Calculated properties

[DFT-r2SCAN] cubic cobalt monosilicide (CoSi) (P2₁3, cubic), Iᵢ diffusion, in its equilibrium configuration I kicks out a host Si atom and occupies its site (remark: not checked against measurements; the small cell strains the interstitial, raising its energy; the small cell strains the saddle, raising its energy): migration energy for three-dimensional diffusion excluding zero-point energy = 2.69 eV, migration energy for three-dimensional diffusion including zero-point energy = 2.69 eV